First-principles data

With optB88-vdW, we obtain for NbZr2CN2 (P3m1) a density of states within about 0.2 eV of the Fermi level of 0.335 states/eV per atom.